Computed values

r2SCAN gives the SrGe/Ge(111) interface an interface energy of 0.34 J/m². r2SCAN predicts that ScGe on AlGaN2(0001) has an interface energy of 0.74 J/m². r2SCAN gives the Gd3Si5/AlN(0001) interface an interface energy of 1.84 J/m². r2SCAN predicts that the Hf2Si/β-Ga2O3(001) interface has an interface energy of -1.91 J/m². r2SCAN gives HfSi2 on Si(110), with segregated Be an interface energy of 1.10 J/m². r2SCAN gives the Y3Ge5/AlAs(001) interface an interface energy of -0.16 J/m². r2SCAN gives the Ca3Au/SiGe(001) interface an interface energy of -0.49 J/m². r2SCAN gives Bi on BeTe(001) an interface energy of 0.60 J/m². r2SCAN predicts that the Tl/InAs(110) interface has an interface energy of 0.52 J/m². r2SCAN gives the TiIr/AlN(10-10) interface an interface energy of 2.20 J/m². r2SCAN predicts that the ScPd3/ZnTe(110) interface has an interface energy of 0.52 J/m². r2SCAN predicts that the ZrNi2Si2/GaN(000-1) interface has an interface energy of 0.61 J/m².